Task: estimate the r2SCAN result for potassium diffusion by exchange with a vacancy in ruthenium aluminide in Pm-3m (on Ru's site, paired with a vacancy of Ru, rich limits set by the pure elements or spontaneous vacancies, ignoring other compounds) (remark: this method missed its lab check; may not be converged with the cell's size; an upper bound; diffusion in real samples may be far faster).
Answer: activation energy for diffusion including vacancy formation in the ruthenium-rich limit 3.55 eV and activation energy for diffusion including vacancy formation in the aluminum-rich limit 2.13 eV

Task: estimate the optB86b-vdW on r²SCAN geometries result for titanium-vacancy-assisted migration of titanium-site nickel in Ti2CN in I4_1/amd (an ordered alloy) (remark: the same calculation in r2SCAN missed its lab check; diffusion in real samples may be far faster).
Answer: equilibrium-vacancy diffusion activation energy with μ_Ti set to bulk Ti 8.99 eV

Task: estimate the r2SCAN result for silicon diffusion by exchange with a vacancy in vanadium nitride in P-6m2 (on V's site, paired with a vacancy of V, rich limits set by the pure elements or spontaneous vacancies, ignoring other compounds) (remark: this method missed its lab check; a structure wasn't relaxed in its final electronic state; diffusion in real samples may be far faster).
Answer: activation energy for diffusion including vacancy formation in the vanadium-rich limit 6.50 eV and activation energy for diffusion including vacancy formation in the nitrogen-rich limit 3.79 eV

Q: What does r2SCAN give for Zn migration by the vacancy mechanism in HfC in Fm-3m (on C's site, paired with a vacancy of C, rich limits set by the pure elements or spontaneous vacancies, ignoring other compounds) (remark: this method missed its lab check; diffusion in real samples may be far faster)?
A: The activation energy for diffusion including vacancy formation in the hafnium-rich limit is 3.67 eV and the activation energy for diffusion including vacancy formation in the carbon-rich limit is 5.11 eV.

Task: estimate the r2SCAN result for bismuth diffusion by exchange with a vacancy in molybdenum in Im-3m (on Mo's site, paired with a vacancy of Mo) (remark: this method missed its lab check on differences between solutes).
Answer: Q with thermal equilibrium vacancies 4.03 eV and extrinsic diffusion activation energy (fixed vacancy concentration) 0.92 eV

Q: What does RPBE on r²SCAN geometries give for rhodium diffusion by exchange with a vacancy in titanium disilicide in Fddd (starting from Rh on Si's site and a vacancy of Si, whose lowest pair has Rh moved to Ti's site, axes a < b < c, rich limits set by the pure elements or spontaneous vacancies, ignoring other compounds) (remark: the same calculation in r2SCAN missed its lab check; diffusion in real samples may be far faster)?
A: The activation energy for diffusion including vacancy formation in the titanium-rich limit is 1.77 eV and the activation energy for diffusion including vacancy formation in the silicon-rich limit is 2.55 eV.

Task: estimate the r2SCAN result for Pd migration by the vacancy mechanism in Ni2Al3 in P-3m1 (on Al's site, paired with a vacancy of Al, rich limits set by the pure elements or spontaneous vacancies, ignoring other compounds) (remark: this method missed its lab check; diffusion in real samples may be far faster).
Answer: activation energy for diffusion including vacancy formation in the nickel-rich limit 3.02 eV and activation energy for diffusion including vacancy formation in the aluminum-rich limit 4.09 eV

Task: estimate the r2SCAN result for Bi migration by the vacancy mechanism in Mo2C in Pbcn (on Mo's site, paired with a vacancy of Mo, axes a < c < b, rich limits set by the pure elements or spontaneous vacancies, ignoring other compounds) (remark: this method missed its lab check; diffusion in real samples may be far faster).
Answer: activation energy for diffusion including vacancy formation in the molybdenum-rich limit 4.47 eV and activation energy for diffusion including vacancy formation in the carbon-rich limit 4.22 eV

Q: What does r2SCAN give for yttrium diffusion by exchange with a vacancy in niobium trialuminide in I4/mmm (on Al's site, paired with a vacancy of Al, rich limits set by the pure elements or spontaneous vacancies, ignoring other compounds) (remark: this method missed its lab check; diffusion in real samples may be far faster)?
A: The activation energy for diffusion including vacancy formation in the niobium-rich limit is 3.27 eV and the activation energy for diffusion including vacancy formation in the aluminum-rich limit is 3.91 eV.

Task: estimate the optB86b-vdW on r²SCAN geometries result for Hf migration by the vacancy mechanism in RhSi in Pnma (on Rh's site, paired with a vacancy of Rh, axes b < a < c, rich limits set by the pure elements or spontaneous vacancies, ignoring other compounds) (remark: the same calculation in r2SCAN missed its lab check; may not be converged with the cell's size; an upper bound; diffusion in real samples may be far faster).
Answer: activation energy for diffusion including vacancy formation in the rhodium-rich limit 5.12 eV and activation energy for diffusion including vacancy formation in the silicon-rich limit 3.55 eV

Task: estimate the RPBE on r²SCAN geometries result for zinc diffusion by exchange with a vacancy in Ti2AlC in P6_3/mmc (on Al's site, paired with a vacancy of Al) (remark: the same calculation in r2SCAN missed its lab check; diffusion in real samples may be far faster).
Answer: equilibrium-vacancy diffusion activation energy with μ_Al set to bulk Al 3.51 eV

Q: What does RPBE on r²SCAN geometries give for zirconium vacancy migration in zirconium disilicide in Cmcm (self-diffusion, axes c < a < b, rich limits set by the pure elements or spontaneous vacancies, ignoring other compounds) (remark: the same calculation in r2SCAN missed its lab check; a lower path may be missing; diffusion in real samples may be far faster)?
A: The activation energy for diffusion including vacancy formation in the zirconium-rich limit is 8.09 eV and the activation energy for diffusion including vacancy formation in the silicon-rich limit is 6.43 eV.

Q: What does RPBE on r²SCAN geometries give for niobium diffusion by exchange with a vacancy in RuTi in Pm-3m (on Ru's site, paired with a vacancy of Ru, rich limits set by the pure elements or spontaneous vacancies, ignoring other compounds) (remark: the same calculation in r2SCAN missed its lab check; a structure wasn't relaxed in its final electronic state; an upper bound; diffusion in real samples may be far faster)?
A: The activation energy for diffusion including vacancy formation in the ruthenium-rich limit is 6.40 eV and the activation energy for diffusion including vacancy formation in the titanium-rich limit is 4.92 eV.

Q: What does RPBE on r²SCAN geometries give for sodium diffusion by exchange with a vacancy in niobium disilicide in P6_222 (on Si's site, paired with a vacancy of Si, rich limits set by the pure elements or spontaneous vacancies, ignoring other compounds) (remark: the same calculation in r2SCAN missed its lab check; diffusion in real samples may be far faster)?
A: The activation energy for diffusion including vacancy formation in the niobium-rich limit is 2.21 eV and the activation energy for diffusion including vacancy formation in the silicon-rich limit is 3.00 eV.

Q: What does optB86b-vdW on r²SCAN geometries give for palladium diffusion by exchange with a vacancy in OsAl in Pm-3m (on Al's site, paired with a vacancy of Al, rich limits set by the pure elements or spontaneous vacancies, ignoring other compounds) (remark: the same calculation in r2SCAN missed its lab check; a lower, disordered structure isn't counted; an upper bound; diffusion in real samples may be far faster)?
A: The activation energy for diffusion including vacancy formation in the osmium-rich limit is 5.64 eV and the activation energy for diffusion including vacancy formation in the aluminum-rich limit is 6.38 eV.

Task: estimate the RPBE on r²SCAN geometries result for rhenium diffusion by exchange with a vacancy in Mo3Al in Pm-3n (on Mo's site, paired with a vacancy of Mo, rich limits set by the pure elements or spontaneous vacancies, ignoring other compounds) (remark: the same calculation in r2SCAN missed its lab check; an upper bound; diffusion in real samples may be far faster).
Answer: activation energy for diffusion including vacancy formation in the molybdenum-rich limit 6.19 eV and activation energy for diffusion including vacancy formation in the aluminum-rich limit 5.89 eV